DFT results

Task: estimate the PBE0-D3(BJ)//ωB97X-D3(BJ) result for the gas-phase dissociation Zr(NH2)2(NMe2) → Zr(NH2)2 + NMe2 (remark: not checked against measurements; a ground state's spin is unsure).
Answer: dissociation energy at 0 K 3.95 eV